Computed values

Si, (Bi$_{\mathrm{Si}}$ + N$_{\mathrm{i}}$) complex, net charge 0 e
functional: DFT-r2SCAN
remark: such values missed their lab check; one k-point can split like atoms by about 0.3 eV; the frozen core may make Si's shifts 10 to 20% too large
initial-state Si 2p core-level binding energy shift relative to the pristine crystal for an atom 1.0 Å from the defect center: 0.38 eV
initial-state Si 2p core-level binding energy shift relative to the pristine crystal for an atom 1.8 Å from the defect center: -0.16 eV
initial-state Si 2p core-level binding-energy shift relative to the perfect crystal, averaged over 2 atoms 2.9 Å from the defect center: -0.03 eV
initial-state Si 2p core-level binding-energy shift relative to the perfect crystal, averaged over 2 atoms 3.4 Å from the defect center: -0.17 eV
initial-state Si 2p core-level binding-energy shift relative to the perfect crystal, averaged over 2 atoms 3.7 Å from the defect center: 0.14 eV
initial-state Si 2p core-level binding energy shift relative to the pristine crystal for an atom 3.9 Å from the defect center: 0.04 eV

S solute occupying an interstitial site at a Σ75 (3 $\bar{4}$ 0)/(2 $\bar{1}$1 10) asymmetric boundary in bcc Mo, θ = 52.2°, site 1 of 93, sorted from most to least stable with an ML potential, 0.67 solute atoms nm⁻²
functional: PBEsol + Landauer transport
remark: the same calculation in r2SCAN missed its lab check on pure metals' clean boundaries
Δγ$_{GB}$ (specific resistance change from the clean GB): 0.020 fΩ m²
RA: 0.926 fΩ m²
1 − T̄ for electrons incident from the (3 $\bar{4}$ 0) grain (T̄ = mean transmission probability): 53.3 %
1 − T̄ for electrons incident from the (2 $\bar{1}$1 10) grain (T̄ = mean transmission probability): 52.6 %
area-normalized Landauer conductance: 0.5718 ×10¹⁵ S/m²